DFT results

Calculations on Ca8Ir2Cu [Cm] with DFT (r2SCAN) yield a resistivity times mean free path along worst axis of 49.5 ×10⁻¹⁶ Ω m².
Calculations on Y4Rh3 [R-3m] with DFT (r2SCAN) yield a resistivity times mean free path along worst axis of 18.7 ×10⁻¹⁶ Ω m².
With DFT (r2SCAN), we obtain for V2Ru5SiB2 [P4/mbm] a resistivity times mean free path along worst axis of 55.6 ×10⁻¹⁶ Ω m² and a spin polarisation of current of 13 %.
Calculations on CoAu2Zn5 [I4/mmm] with DFT (r2SCAN) yield a resistivity times mean free path along worst axis of 22.1 ×10⁻¹⁶ Ω m².
Calculations on Ca8Pd2Pt [Cm] with DFT (r2SCAN) yield a resistivity times mean free path along worst axis of 40.9 ×10⁻¹⁶ Ω m².
Calculations on YScZr2As4 [P2/m] with DFT (r2SCAN) yield a resistivity times mean free path along worst axis of 17.6 ×10⁻¹⁶ Ω m².
With DFT (r2SCAN), we obtain for La3Ni3Ir [Cmcm] a resistivity times mean free path along worst axis of 32.2 ×10⁻¹⁶ Ω m².
With DFT (r2SCAN), we obtain for Y6Ge2PS3 [C2/m] a resistivity times mean free path along worst axis of 40.3 ×10⁻¹⁶ Ω m².
Calculations on TiCo2Ni6 [C2/m] with DFT (r2SCAN) yield a resistivity times mean free path along worst axis of 14.4 ×10⁻¹⁶ Ω m² and a spin polarisation of current of 48 %.
With DFT (r2SCAN), we obtain for CaLaNiZn [Amm2] a resistivity times mean free path along worst axis of 24.5 ×10⁻¹⁶ Ω m².
Calculations on Zr5Si2As [I4/mcm] with DFT (r2SCAN) yield a resistivity times mean free path along worst axis of 26.8 ×10⁻¹⁶ Ω m².
With DFT (r2SCAN), we obtain for CaPd4Ga2 [P4_2/mnm] a resistivity times mean free path along worst axis of 18.7 ×10⁻¹⁶ Ω m².